DFT results

DFT (r2SCAN) gives Sr2IrVO6 in I4/m (+1% biaxial strain in the (110) plane) a lattice parameter c of 7.928 angstrom, a ρ_calc of 7.150 g cm⁻³, an average nearest-neighbor distance ⟨dNN⟩ of 2.045 angstrom, a minimum distance from Ir to its nearest neighbors of 2.015 angstrom, a maximum first-shell Ir–neighbour separation r_max of 2.046 angstrom and a strain perpendicular to the (110) plane of -0.860 %.